| Compound | Symmetry | System | Theory | Remark | Result | lab value |
|---|---|---|---|---|---|---|
| Be2NiInAl2 | Pm | at 12 GPa | DFT (LDA) | - | density of states within about 0.4 eV of the Fermi energy 0.323 states/eV per atom | - |
| strontium nickel tungstate | P4/mcc | - | SCAN | not the ground state; doubtful: the average over energy may be far from the value at the Fermi level itself, and can even change the other way | density of states within about 0.4 eV of the Fermi energy 0.115 states/eV per atom | - |
| MoNb3O8 | C222 | +0.75% uniaxial strain along [001] | DFT-PBE | - | density of states within about 0.4 eV of the Fermi energy 0.170 states/eV per atom | - |
| KCsNO8I | I-4m2 | - | DFT-PBE | doubtful: the average over energy may be far from the value at the Fermi level itself, and can even change the other way | density of states within about 0.4 eV of the Fermi energy 0.638 states/eV per atom | - |
| NiPtSi4 | R-3m | - | MS2 | - | density of states within about 0.4 eV of the Fermi energy 0.267 states/eV per atom | - |
| WHfO4 | P21/c | +1% uniaxial strain along [010] | WC | - | density of states within about 0.4 eV of the Fermi energy 0.554 states/eV per atom | - |
| NbSi2C3 | P3m1 | - | rev-vdW-DF2 | doubtful: the average over energy may be far from the value at the Fermi level itself, and can even change the other way | density of states within about 0.4 eV of the Fermi energy 0.303 states/eV per atom | - |
| NiCo4Si10 | C2/m | -0.8% uniaxial strain along [001] | DFT-PBE | - | density of states within about 0.4 eV of the Fermi energy 0.289 states/eV per atom; strain-induced change in total energy 0.332 meV atom⁻¹; uniaxial stress σ (positive in tension) -1.143 GPa | - |
| titanium nickelide | Pmma | at 9 GPa | DFT (LDA) | - | density of states within about 0.4 eV of the Fermi energy 1.021 states/eV per atom | - |
| Ti4HfS3Se7 | P3m1 | - | DFT-PBEsol | - | density of states within about 0.4 eV of the Fermi energy 0.264 states/eV per atom | - |
| ReTiS2Se2 | Pm | - | DFT (LDA) | - | density of states within about 0.4 eV of the Fermi energy 0.479 states/eV per atom | - |
| AlMg10As | Amm2 | -2.4% uniaxial strain along [010] | DFT-PBEsol | - | density of states within about 0.4 eV of the Fermi energy 0.403 states/eV per atom; strain-induced change in total energy 2.660 meV atom⁻¹; uniaxial stress σ (positive in tension) -1.667 GPa | - |
| SnW3SSe7 | P3m1 | -2.4% biaxial strain in the (0001) plane, other dimensions held | GFN1-xTB (tight binding) | doubtful: it relaxed to a cell whose proportions differ from the given one's by over 8% | density of states within about 0.4 eV of the Fermi energy 0.202 states/eV per atom; strain-induced change in total energy 12.99 meV atom⁻¹; average in-plane stress (tensile positive) -4.022 GPa | - |
| TiWHf2O8 | Pm | -2.4% biaxial strain in the (001) plane, other dimensions held | DFT-PBEsol | - | density of states within about 0.4 eV of the Fermi energy 0.349 states/eV per atom; highest spin magnetic moment among all atomic sites 0.000 μ_B; strain-induced change in total energy 22.66 meV atom⁻¹; average in-plane stress (tensile positive) -13.21 GPa | - |
| RuCoPt2Si8 | P4mm | - | DFT (LDA) | - | density of states within about 0.4 eV of the Fermi energy 0.296 states/eV per atom | - |
| Ti3NbCo8 | P-4m2 | +2% uniaxial strain along [110] | DFT-PBE | - | density of states within about 0.4 eV of the Fermi energy 1.432 states/eV per atom | - |
| NbWMo2S8 | Cm | at 3 GPa | GFN1-xTB (tight binding) | - | density of states within about 0.4 eV of the Fermi energy 0.315 states/eV per atom | - |
| InSc2Y3P6 | P3m1 | - | r2SCAN+SOC | - | density of states within about 0.4 eV of the Fermi energy 0.116 states/eV per atom | - |
| Al3CoRu2 | Pmmm | - | DFT (LDA) | doubtful | density of states within about 0.4 eV of the Fermi energy 0.635 states/eV per atom | - |
| Cu3Ca2Ba2HgO8 | P4/mmm | +1.6% uniaxial strain along [100] | optB88-vdW | doubtful | density of states within about 0.4 eV of the Fermi energy 0.145 states/eV per atom | - |
| WTa3C4 | C2/c | +1.6% uniaxial strain along [100] | DFT-r2SCAN | - | density of states within about 0.4 eV of the Fermi energy 0.308 states/eV per atom | - |
| γ′-tetrairon mononitride | - | spins ferromagnetic | PW91 | - | density of states within about 0.4 eV of the Fermi energy 1.034 states/eV per atom; spin polarization ratio near the Fermi energy -46.35 %; highest spin magnetic moment among all atomic sites 2.856 μ_B | Fe4N (Pm-3m): ordered moment 3 μB (for Fe, corner site, approximate) |
| Co2Ta9S6 | P-62m | -1.5% biaxial strain in the (0001) plane | DFT-PBE | - | density of states within about 0.4 eV of the Fermi energy 0.534 states/eV per atom; strain-induced change in total energy 5.119 meV atom⁻¹; average in-plane stress (tensile positive) -3.037 GPa | - |
| Al3B5N4As4 | Cm | - | DFT-PBE | doubtful: the average over energy may be far from the value at the Fermi level itself, and can even change the other way | density of states within about 0.4 eV of the Fermi energy 0.133 states/eV per atom | - |
| TiWC | Pna21 | -0.75% biaxial strain in the (001) plane | DFT-PBE | - | density of states within about 0.4 eV of the Fermi energy 0.446 states/eV per atom; strain-induced change in total energy 2.192 meV atom⁻¹; average in-plane stress (tensile positive) -3.686 GPa | - |
| Sc2TiLa3O9 | Cmmm | on the lattice of La3TiAl2O9 | WC | - | density of states within about 0.4 eV of the Fermi energy 0.314 states/eV per atom | - |
| Hf3Nb3C2N4 | C2/m | C2/m order with 50% unlike pairs | optB88-vdW | - | density of states within about 0.4 eV of the Fermi energy 0.356 states/eV per atom | - |
| Pt4MoZrSi6 | Pm | - | WC | - | density of states within about 0.4 eV of the Fermi energy 0.283 states/eV per atom | - |
| Mg3Cu2O4Cl2 | I4/mmm | at 12 GPa | DFT-r2SCAN | - | density of states within about 0.4 eV of the Fermi energy 0.138 states/eV per atom | - |
| Ni4Mn4Co4Cu3Fe | I4mm | at 2.5 GPa | DFT-r2SCAN | - | density of states within about 0.4 eV of the Fermi energy 0.683 states/eV per atom; spin polarization ratio near the Fermi energy -38.81 %; highest spin magnetic moment among all atomic sites 3.325 μ_B | - |
| Pt9LaMg2 | R-3m | - | LAK | - | density of states within about 0.4 eV of the Fermi energy 0.580 states/eV per atom | - |
| ReMo3S8 | Pmm2 | +3% uniaxial strain along [100] | optB88-vdW | doubtful | density of states within about 0.4 eV of the Fermi energy 0.271 states/eV per atom | - |